Simulation summary

La₄N₄STe₃Ti₂ in No. 38
functional: SevenNet-l3i5 (machine-learned potential)
transverse speed of sound in a polycrystal: 2.386 km/s
elastic Debye temperature: 284.8 K